Within r2SCAN meta-GGA, O vacancy with added F near the amorphous SiO$_2$/amorphous InGaZnO$_4$ interface (model 2) (depth in a-SiO$_2$ = 5.7 Å, relative to interface 2) (remark: one site in one model; not checked against measurements) is found to have a passivation reaction energy (negative if exothermic) exchanging atoms with F2 molecules (Fermi level at mid-gap of amorphous InGaZnO4) of -5.10 eV and a passivation reaction energy (negative if exothermic) from HF, releasing 1/2 H2 (Fermi level at mid-gap of amorphous InGaZnO4) of -2.29 eV.